V2Co3Zn in P4/mmm
functional: r2SCAN
incompressibility: 190 GPa

Ti₄CrC₅ in R3̄m
functional: r2SCAN
formation energy per atom: -0.8 eV/atom